Simulation summary

Formula; System; Functional; Remark; Result
gaseous WHF4⁻; triplet, anion of: tetrafluorohydridotungsten; ωB97X-D3(BJ); -; "W-H distance 1.682 Å; W-F distance (center to ligand) 1.945 Å; smallest F-W-F angle 89 degrees; largest F-W-F angle 168 degrees; smallest F-W-H angle 96 degrees; largest F-W-H angle 97 degrees"
gaseous WHF2; name: difluorohydridotungsten; ωB97X-D3(BJ); a ground state's spin is unsure; "W-H distance 1.723 Å; W-F distance (center to ligand) 1.873 Å; F-W-F angle 126 degrees; F-W-H angle 117 degrees"